| crystal | symmetry | method | remark | bulk modulus B_0 [GPa] |
|---|---|---|---|---|
| Ru4Co3Au2 | Fmm2 | MACE-MPA-0 (machine-learned potential) | not the ground state | 197 |
| La₂Zn₂AlIn | Cm, no. 8 | PBEsol | - | 59 |
| Cr₄GeC₂As | P-6m2, no. 187 | PET-OMat-S (machine-learned potential) | - | 175 |
| MgPt₅Ag₂ | I4/mmm, no. 139 | PBEsol | - | 200 |
| InGa₃Se₄ | Pm-3m, no. 221 | HISS | - | 69 |
| HfSi | Fm-3m, no. 225 | AM05 | - | 129 |
| Mg2Si2P3As | C2 | MACE-MPA-0 (machine-learned potential) | - | 81 |
| CoPt₅ | P4/mmm, no. 123 | SevenNet-0 (machine-learned potential) | - | 212 |
| LaCuIn3 | Fmm2 | HSE06 | - | 66 |
| K₂Rb₃AuO₂Te | Pmm2, no. 25 | PBEsol | - | 23 |
| ZrMn₂B₂ | I4/mmm, no. 139 | PBEsol | - | 248 |
| Ta₃V₃Si₂Ge | P-6, no. 174 | SevenNet-l3i5 (machine-learned potential) | - | 186 |
| Sr3AsSb | Pmmn | PBEsol+D3 | - | 38 |
| KNa2YBr3Cl3 | P1 | PET-MAD-S 1.6 (machine-learned potential) | - | 17 |
| In2Ga2S5Se | C2 | PET-OMat-S (machine-learned potential) | - | 71 |
| ZrNbSe₄ | P2/m, no. 10 | rVV10 | - | 40 |
| AlGaS₂I₂ | Pc, no. 7 | r2SCAN+D3(BJ) | - | 18 |
| Au₃In₂Bi | Cmcm, no. 63 | PBEsol | - | 86 |
| WInO₄ | Cmmm, no. 65 | PBEsol | - | 200 |
| CaLaCo₄As₄ | P4/mmm, no. 123 | r2SCAN | doubtful | 96 |
| Fr₂Tl₃I₅ | C2/m, no. 12 | PBEsol | - | 12 |
| Fr₃Ag₃Sb₂ | R-3m, no. 166 | PET-MAD-S 1.6 (machine-learned potential) | - | 16 |
| MgPdAuZn₅ | C2/m, no. 12 | PET-MAD-S 1.6 (machine-learned potential) | - | 86 |
| Rb3Li2I5 | Immm | PBEsol | - | 14 |